DFT results

compound & symmetry & theory & energy separation between the two highest valence bands [eV] \\
\hline
TlAlP$_2$S$_7$ & C2 & r²SCAN & 0.27 \\
Rb$_2$CuPS$_4$ & Fddd & r2SCAN+rVV10 & 0.07 \\
Ba$_3$WO$_6$ & Fm$\bar{3}$m & r²SCAN & 0.00 \\
La$_2$S$_3$ & P2$_1$/m & r2SCAN+rVV10 & 0.32 \\
In$_2$Ti$_2$O$_7$ & C2/m & r²SCAN & 0.05 \\
Nb$_2$O$_5$ & P1 & r²SCAN & 0.01 \\
Na$_2$BaCaCl$_6$ & R3 & r2SCAN+rVV10 & 0.01 \\
Na$_4$Cd$_3$Se$_5$ & Pnma & r2SCAN+rVV10 & 0.00 \\